* SiFCl₂⁻ + Cl dissociation channel of electron attachment to an isolated SiFCl₃ molecule: r2SCAN-D4//ωB97X-D3(BJ) (remark: not checked against measurements) 0 K thermochemical limit for the reaction 2.11 eV
* gas-phase dissociative ionization e⁻ + GeH3(NEtMe) → GeH3 + NEtMe⁺ (rearranged) + 2 e⁻: B2GP-PLYP-D3(BJ)//ωB97X-D3(BJ) (remark: not checked against measurements) 0 K thermochemical limit for the reaction 8.20 eV
* gas-phase dissociative electron attachment e⁻ + SiMe3(iPr) → SiMe2(iPr)⁻ + CH3: B2GP-PLYP-D3(BJ)//ωB97X-D3(BJ) (remark: not checked against measurements) 0 K thermochemical limit for the reaction 2.95 eV
* gas-phase ion-pair formation e⁻ + GeH3(OiPr) → GeH2(OiPr)⁺ + H⁻ + e⁻: ωB97M-V//ωB97X-D3(BJ) (remark: not checked against measurements) 0 K thermochemical limit for the reaction 9.76 eV
* gas-phase ion-pair formation e⁻ + BMe(NEt2) → B(NEt2)⁺ + CH3⁻ + e⁻: PBE0-D3(BJ)//ωB97X-D3(BJ) (remark: not checked against measurements) 0 K thermochemical limit for the reaction 10.84 eV
* gas-phase dissociative ionization e⁻ + ZnMe(hfac) → ZnMe⁺ + hfac + 2 e⁻, hfac: hexafluoroacetylacetonato: PBE0-D3(BJ)//ωB97X-D3(BJ) (remark: not checked against measurements) 0 K thermochemical limit for the reaction 11.67 eV
* gas-phase ion-pair formation e⁻ + Ir(MeCp)(C2H4)2 → Ir(MeCp)(C2H4)⁻ + C2H4⁺ + e⁻: B2GP-PLYP-D3(BJ)//ωB97X-D3(BJ) (remark: not checked against measurements) 0 K thermochemical limit for the reaction 11.72 eV
* electron-impact dissociative attachment of WOCl₄(OH₂) gas forming WOCl₃(OH₂) and Cl⁻: r2SCAN-D4//ωB97X-D3(BJ) (remark: not checked against measurements) 0 K thermochemical limit for the reaction -0.72 eV
* gas-phase dissociative ionization e⁻ + Zn(OiPr)2 → Zn(OiPr) + OiPr⁺ (rearranged) + 2 e⁻: B2GP-PLYP-D3(BJ)//ωB97X-D3(BJ) (remark: not checked against measurements) 0 K thermochemical limit for the reaction 9.29 eV
* formation of the AsH₃⁺/CoCl₂⁻ ion pair in electron collisions with free CoCl₂(AsH₃) molecules: r2SCAN-D4//ωB97X-D3(BJ) (remark: not checked against measurements) 0 K thermochemical limit for the reaction 7.79 eV
* gas-phase dissociative ionization e⁻ + TaF5(NMe3) → TaF4(NMe3)⁺ + F + 2 e⁻: r2SCAN-D4//ωB97X-D3(BJ) (remark: not checked against measurements) 0 K thermochemical limit for the reaction 12.35 eV
* gas-phase dissociative ionization e⁻ + AlMe(OH2) → AlMe⁺ + H2O + 2 e⁻: ωB97M-V//ωB97X-D3(BJ) (remark: not checked against measurements) 0 K thermochemical limit for the reaction 8.02 eV
* the gas-phase dissociative electron attachment e⁻ + SiMe3(NC4H8) → SiMe3 + NC4H8⁻, ligand: pyrrolidino: B2GP-PLYP-D3(BJ)//ωB97X-D3(BJ) (remark: not checked against measurements) 0 K thermochemical limit for the reaction 3.51 eV
* electron-impact fragmentation of TaClBr₂ gas into the cation TaBr₂⁺ and the atomic anion Cl⁻: r2SCAN-D4//ωB97X-D3(BJ) (remark: not checked against measurements; a ground state's spin is unsure) 0 K thermochemical limit for the reaction 8.77 eV
* gas-phase dissociative electron attachment e⁻ + AlH2(nPr) → AlH2 + nPr⁻: r2SCAN-D4//ωB97X-D3(BJ) (remark: not checked against measurements) 0 K thermochemical limit for the reaction 3.18 eV
* gas-phase dissociative electron attachment e⁻ + Ge(NMe2) → Ge + NMe2⁻: CCSD(T)//ωB97X-D3(BJ) (remark: not checked against measurements; an atom's spin-orbit lowering may be too small) 0 K thermochemical limit for the reaction 2.72 eV